First-principles data

Calculations on the (112̄0) surface of SrBaNF in R3m (terminated by SrBaNF over SrBaNF) with DFT-r2SCAN yield a specific surface energy of 0.63 J/m².
Calculations on the (100) surface of c-Na₃PSe₄ (terminated by 2 Se over Na₃P) with DFT-r2SCAN yield a specific surface energy of 0.29 J/m².